CrV2O5 (C2/c) by DFT (r2SCAN) → largest site-resolved magnetic moment 2.48 μ_B, magnetization 0.87 T, energy gain of the FM state over the most stable alternative spin configuration 5 meV per magnetic atom
AlCdGd$_{3}$S$_{7}$ (P6$_{3}$, No. 173) by DFT (r2SCAN) (remark: the magnetic order is undecided) → largest site-resolved magnetic moment 6.98 μ_B, magnetization 0.00 T, energy gain of the FM state over the most stable alternative spin configuration -1 meV per magnetic atom
LuTi2Ga4 (I4/mmm) by DFT (r2SCAN) → largest site-resolved magnetic moment 0.71 μ_B, magnetization 0.00 T, unsigned degree of spin polarisation at E$_{F}$ 0.00 %, energy gain of the FM state over the most stable alternative spin configuration -12 meV per magnetic atom
O$_{3}$VZn (C2/c, No. 15) by r²SCAN+U (remark: the magnetic order is undecided) → largest site-resolved magnetic moment 0.82 μ_B, magnetization 0.22 T, energy gain of the FM state over the most stable alternative spin configuration 1 meV per magnetic atom